Computed values

According to r2SCAN+rVV10, orthorhombic BiSr2BaLi3Sb2 in Amm2 has an electric field gradient (EFG) Vzz at antimony nuclei of -7.58 ×10²¹ V/m², an EFG asymmetry parameter η at the Sb site of 0.49, an absolute value of eQV_zz/h at the antimony nucleus of 99.5 MHz and a maximum antimony nuclear quadrupole resonance (NQR) frequency of 28.6 MHz.
According to r2SCAN+rVV10, rhombohedral ordered HgTe0.8S0.2 in R3m has an electric field gradient (EFG) Vzz at sulfur nuclei of -3.47 ×10²¹ V/m², an EFG asymmetry parameter η at the S site of 0.00, an absolute value of eQV_zz/h at the sulfur nucleus of 5.83 MHz and a maximum sulfur nuclear quadrupole resonance (NQR) frequency of 2.91 MHz.
According to r2SCAN meta-GGA, orthorhombic intermetallic Gd2RhAu in Amm2 has an electric field gradient (EFG) Vzz at rhodium nuclei of -3.46 ×10²¹ V/m² and an EFG asymmetry parameter η at the Rh site of 0.31.
According to r2SCAN+U+rVV10, monoclinic Mn2P4O13 in C2/c has an electric field gradient (EFG) Vzz at manganese nuclei of -2.14 ×10²¹ V/m², an EFG asymmetry parameter η at the Mn site of 0.81, an absolute value of eQV_zz/h at the manganese nucleus of 17.1 MHz and a maximum manganese nuclear quadrupole resonance (NQR) frequency of 4.66 MHz.
At the r2SCAN+U level, orthorhombic La3VO6 (lanthanum vanadium oxide) in Cmc21 shows an electric field gradient (EFG) Vzz at vanadium nuclei of -1.34 ×10²¹ V/m², an EFG asymmetry parameter η at the V site of 0.43, an absolute value of eQV_zz/h at the vanadium nucleus of 1.68 MHz and a maximum vanadium nuclear quadrupole resonance (NQR) frequency of 0.353 MHz.
According to r2SCAN meta-GGA, trigonal CsRbHgF6 (cesium rubidium mercury fluoride) in P3m1 has an electric field gradient (EFG) Vzz at cesium nuclei of 0.51 ×10²¹ V/m², an EFG asymmetry parameter η at the Cs site of 0.13, an absolute value of eQV_zz/h at the cesium nucleus of 0.042 MHz, a maximum cesium nuclear quadrupole resonance (NQR) frequency of 0.009 MHz, an electric field gradient (EFG) Vzz at rubidium nuclei of -0.75 ×10²¹ V/m² and an EFG asymmetry parameter η at the Rb site of 0.02.
According to r2SCAN+rVV10, monoclinic C15H9NO6 in P21/m has an electric field gradient (EFG) Vzz at nitrogen nuclei of -2.29 ×10²¹ V/m², an EFG asymmetry parameter η at the N site of 0.55, an absolute value of eQV_zz/h at the nitrogen nucleus of 1.13 MHz and a maximum nitrogen nuclear quadrupole resonance (NQR) frequency of 1.01 MHz.
At the r2SCAN meta-GGA level, NiPS in P21/c shows an electric field gradient (EFG) Vzz at sulfur nuclei of 8.73 ×10²¹ V/m², an EFG asymmetry parameter η at the S site of 0.24, an absolute value of eQV_zz/h at the sulfur nucleus of 14.6 MHz and a maximum sulfur nuclear quadrupole resonance (NQR) frequency of 7.40 MHz.
According to r2SCAN meta-GGA, tetragonal intermetallic ZrCuGa5 in P4/mmm has an electric field gradient (EFG) Vzz at zirconium nuclei of -3.10 ×10²¹ V/m², an EFG asymmetry parameter η at the Zr site of 0.00, an absolute value of eQV_zz/h at the zirconium nucleus of 13.2 MHz, a maximum zirconium nuclear quadrupole resonance (NQR) frequency of 3.96 MHz, an electric field gradient (EFG) Vzz at copper nuclei of 1.42 ×10²¹ V/m² and an EFG asymmetry parameter η at the Cu site of 0.00.
At the r2SCAN meta-GGA level, monoclinic ZnGe2F6 in C2/c shows an electric field gradient (EFG) Vzz at zinc nuclei of -3.36 ×10²¹ V/m², an EFG asymmetry parameter η at the Zn site of 0.12, an absolute value of eQV_zz/h at the zinc nucleus of 9.92 MHz, a maximum zinc nuclear quadrupole resonance (NQR) frequency of 2.97 MHz, an electric field gradient (EFG) Vzz at germanium nuclei of -18.3 ×10²¹ V/m² and an EFG asymmetry parameter η at the Ge site of 0.66.
According to r2SCAN meta-GGA, Pd2RhTe2 in Ibam has an electric field gradient (EFG) Vzz at palladium nuclei of -3.24 ×10²¹ V/m², an EFG asymmetry parameter η at the Pd site of 0.83, an absolute value of eQV_zz/h at the palladium nucleus of 51.7 MHz, a maximum palladium nuclear quadrupole resonance (NQR) frequency of 14.1 MHz, an electric field gradient (EFG) Vzz at rhodium nuclei of 3.12 ×10²¹ V/m² and an EFG asymmetry parameter η at the Rh site of 0.41.
According to r2SCAN meta-GGA, orthorhombic Cs2KCdF5 (cesium potassium cadmium fluoride) in Immm has an electric field gradient (EFG) Vzz at cesium nuclei of -13.2 ×10²¹ V/m², an EFG asymmetry parameter η at the Cs site of 0.01, an absolute value of eQV_zz/h at the cesium nucleus of 1.09 MHz, a maximum cesium nuclear quadrupole resonance (NQR) frequency of 0.234 MHz, an electric field gradient (EFG) Vzz at potassium nuclei of 1.59 ×10²¹ V/m² and an EFG asymmetry parameter η at the K site of 0.76.